{"compound": "magnesium molybdate", "space_group": "C2/c", "method": "r2SCAN+rVV10", "shear modulus (Hill average) [GPa]": 46.28, "Young's modulus (Hill average) [GPa]": 111.6, "Poisson's ratio (Hill average)": 0.206}
{"compound": "Au3GaMn", "space_group": "P2_1/m", "method": "SevenNet-0 (machine-learned potential)", "shear modulus (Hill average) [GPa]": 7.69, "Young's modulus (Hill average) [GPa]": 22.52, "Poisson's ratio (Hill average)": 0.465, "longitudinal speed of sound in a polycrystal [km/s]": 2.891, "transverse speed of sound in a polycrystal [km/s]": 0.745, "elastic Debye temperature [K]": 98.15}
{"compound": "Co7La3Pd2", "space_group": "R-3m", "method": "PET-OMat-S (machine-learned potential)", "shear modulus (Hill average) [GPa]": 22.06, "Young's modulus (Hill average) [GPa]": 61.65, "elastic constant C11 [GPa]": 143.2, "elastic constant C12 [GPa]": 98.33, "elastic constant C13 [GPa]": 69.38, "elastic constant C33 [GPa]": 141.6}
{"compound": "rock-salt indium nitride", "space_group": "Fm-3m", "system": "cell parameters taken from HfN", "method": "rev-vdW-DF2", "shear modulus (Hill average) [GPa]": 144.7, "Young's modulus (Hill average) [GPa]": 373.7, "elastic constant C11 [GPa]": 516.5, "elastic constant C12 [GPa]": 190.4, "elastic constant C44 [GPa]": 133.6}
{"compound": "TaNb", "space_group": "Pmm2", "method": "PET-OMat-S (machine-learned potential)", "shear modulus (Hill average) [GPa]": 19.20, "Young's modulus (Hill average) [GPa]": 55.58, "Poisson's ratio (Hill average)": 0.447, "longitudinal speed of sound in a polycrystal [km/s]": 4.028, "transverse speed of sound in a polycrystal [km/s]": 1.243, "elastic Debye temperature [K]": 160.0, "experiment": "Nb0.5Ta0.5 (alloy, Im-3m): Debye temperature = 261 K"}
{"compound": "Na2LiCoH6", "space_group": "Fm-3m", "method": "DFT (LDA)", "shear modulus (Hill average) [GPa]": 39.82, "Young's modulus (Hill average) [GPa]": 93.99, "elastic constant C11 [GPa]": 94.56, "elastic constant C12 [GPa]": 26.19, "elastic constant C44 [GPa]": 44.09}
{"compound": "InMnNb6", "space_group": "Pm-3", "method": "PET-OMat-S (machine-learned potential)", "shear modulus (Hill average) [GPa]": 47.71, "Young's modulus (Hill average) [GPa]": 131.5, "elastic constant C11 [GPa]": 323.0, "elastic constant C12 [GPa]": 107.8, "elastic constant C44 [GPa]": 25.70, "Poisson's ratio (Hill average)": 0.378}
{"compound": "STi3", "space_group": "P6_322", "system": "cell parameters taken from Zr3S", "method": "SevenNet-0 (machine-learned potential)", "remark": "doubtful: it relaxed to a cell whose proportions differ from the given one's by over 8%", "shear modulus (Hill average) [GPa]": 16.90, "Young's modulus (Hill average) [GPa]": 42.26, "elastic constant C11 [GPa]": 43.20, "elastic constant C12 [GPa]": 21.12, "elastic constant C13 [GPa]": 14.13, "elastic constant C33 [GPa]": 71.79}